Calculated properties

When an isolated pair of neutral O and In atoms (lowest electronic state found, head-on collision, by centre-of-mass energy) is calculated with scalar-relativistic PBE0 (remark: not checked against measurements), the r_min(E = 1 eV) is 1.484 Å, the r_min(E = 3 eV) is 1.429 Å, the r_min(E = 10 eV) is 1.307 Å, the r_min(E = 30 eV) is 1.134 Å, the r_min(E = 100 eV) is 0.891 Å and the r_min(E = 300 eV) is 0.671 Å.
When the gas-phase dissociation CoCp(CO)(NH3) → Co(CO)(NH3) + Cp is calculated with PBE0-D3(BJ)//ωB97X-D3(BJ) (remark: not checked against measurements; the double hybrid and the other functionals disagree; a ground state's spin is unsure), the BDE(0 K) is 2.81 eV.
When F⁻ attack on a Si(OH)F2-OSiH3 cluster representing SiO2 with Si–O bond rupture in aqueous medium (1 further explicit water, etchant at 1 mol/L, associative path) is calculated with ωB97M-V/SMD//B3LYP-D4 (remark: this method missed its lab check; with so few waters the separated reactants lie too high, so the etchant seems too reactive), the maximum Gibbs energy rise from the reactants or any minimum to a later transition state at 25 °C is 80.8 kJ mol⁻¹, the log10 of the pseudo-first-order Eyring rate constant per bond in s⁻¹ at 25 °C and 1 mol/L etchant is -1.4 and the decimal logarithm of the second-order Eyring rate coefficient per bond in dm³ mol⁻¹ s⁻¹ at 25 °C and infinite dilution is 8.5.
When TiO2 (anatase, 8 f.u.) with Sr on 1 of the Ti sites and F on 2 of the O sites (energetically most favorable arrangement found, stress-free (P-42m), referred to the ideal anatase cell with a ≤ b) is calculated with DFT (LDA) (remark: the same calculation in r2SCAN+rVV10 missed its lab check), the frequency of the a-polarised soft phonon is 192 cm^-1, the wavenumber of the soft transverse optical phonon polarised along b is 192 cm^-1, the soft-mode frequency ωs in the c direction is 256 cm^-1, the fractional soft-mode contribution to ε_ion along a is 0.12, the fraction of the b-axis ionic permittivity due to the soft mode is 0.12 and the relative weight of the soft mode in the phonon part of the permittivity (E ∥ c) is 0.15.